First-principles data

compound & system & method & remark & result \\
\hline
MoOF$_3$* → MoF$_3$* + O* on Mo(110) & - & harmonic transition-state theory on optB88-vdW//rev-vdW-DF2 & the same calculation in rev-vdW-DF2 missed its lab check on barriers; the saddle has no imaginary mode on a rigid slab; an earlier saddle may be higher & log10 of the forward rate constant in s⁻¹ at 200 °C 9.0; log10 of the forward rate constant in s⁻¹ at 300 °C 9.6; log10 of the forward rate constant in s⁻¹ at 400 °C 10.1; base-10 logarithm of the per-site reverse rate constant in s⁻¹ at 300 °C and unit coverages 5.9 \\
reactant complex of the gas-phase abstraction Ru(PhEt)(chd) + H → Ru(cyclo[CH2CHCHCHCHCH])(PhEt) + H2 & doublet; PhEt: ethylbenzene, chd: 1,3-cyclohexadiene & r²SCAN-D4//ωB97X-D3(BJ) & not checked against measurements & H(298 K) − ΣH(free reactants, 298 K) -93.4 kJ/mol \\
Au_Pd point defect in a free-standing Cairo-pentagonal PdS$_2$ monolayer & - & DFT-HSE06 & a hybrid suits the metal reservoir poorly; not checked against measurements & formation energy when neutral (from fcc Au and fcc Pd) 1.79 eV \\
N on O's site in amorphous In-Ga-Zn oxide (In:Ga:Zn = 10:1:1) & at an O site originally bonded to Ga at 1.83 Å, Zn at 1.94 Å, In at 2.13 Å, Fermi level at the conduction band minimum, against ½N2 and ½O2 & DD-PBE0 & a learned potential made the glass; not checked against measurements, and a related check on crystals missed; a single hole may be bound too weakly; one site in one model; may include the glass's own relaxation & ΔE$_f$ (charge 0) 4.66 eV \\